Computed values

Ta$_{6}$Cd$_{3}$Ag (space group Amm2, orthorhombic) was studied in r2SCAN, where its density equals 13.62 g/cm³, its mean distance to the nearest neighbour equals 2.827 Å, its lattice constant a equals 4.773 Å, its lattice constant b equals 4.773 Å, its lattice constant c equals 16.39 Å and its mean distance from the Cd site to its 14 nearest neighbours equals 3.134 Å. CsRbLi2Mg2O4 (space group Cm) was studied in r2SCAN, where its density equals 3.911 g/cm³, its mean distance to the nearest neighbour equals 2.177 Å, its lattice constant a equals 10.90 Å, its lattice constant b equals 3.441 Å, its lattice constant c equals 8.671 Å and its β of the conventional cell equals 115.8 °. Mg2Sc2S2Se3 (space group P-3m1) was studied in HSE06+D3, where its density equals 3.292 g/cm³, its mean distance to the nearest neighbour equals 2.506 Å, its lattice constant a equals 3.983 Å, its lattice constant c equals 16.14 Å and its mean distance from the Sc site to its 4 nearest neighbours equals 2.519 Å. Within r2SCAN, PdNiAs (space group P$\bar{6}$2m, hexagonal) is found to have a density of 9.644 g/cm³, a mean distance to the nearest neighbour of 2.429 Å, a lattice constant a of 6.172 Å, a lattice constant c of 3.759 Å and a mean distance from Pd to its 11 nearest neighbours of 2.762 Å. As measured, PdNiAs (majakite) has a density of 10.42 g/cm³ (X-ray density). HfPb$_{2}$ (space group P4/nmm, tetragonal) was studied in r2SCAN, where its density equals 12.60 g/cm³, its mean distance to the nearest neighbour equals 3.063 Å, its lattice constant a equals 4.268 Å, its lattice constant c equals 8.579 Å and its mean distance from the Pb site to its first shell of neighbours equals 3.110 Å. Within r2SCAN, InCu$_{2}$Sn$_{4}$ (space group R$\bar{3}$m, rhombohedral) is found to have a density of 7.408 g/cm³, a mean distance to the nearest neighbour of 2.754 Å, a lattice constant a of 4.479 Å, a lattice constant c of 27.74 Å and a mean distance from the In site to its 8 nearest neighbours of 3.027 Å. Pd$_{3}$TeS$_{4}$Se (space group R3, rhombohedral) was studied in r²SCAN+D3(BJ), where its density equals 6.441 g/cm³, its mean distance to the nearest neighbour equals 2.442 Å, its lattice constant a equals 6.357 Å, its lattice constant c equals 14.46 Å and its mean distance from Pd to its 6 nearest neighbours equals 2.473 Å. Ag$_{5}$Sn (space group R32, rhombohedral) was studied in r2SCAN, where its density equals 9.990 g/cm³, its mean distance to the nearest neighbour equals 2.942 Å, its lattice constant a equals 5.117 Å, its lattice constant c equals 14.47 Å and its mean distance from the Ag site to its 12 nearest neighbours equals 2.954 Å.